With DFT (PBEsol), we obtain for a beta-tin Si(001) slab in I41/amd (4.6 Å slab) (remark: doubtful) an average DOS within approximately ±0.2 eV of the Fermi level of 0.364 states/eV per atom.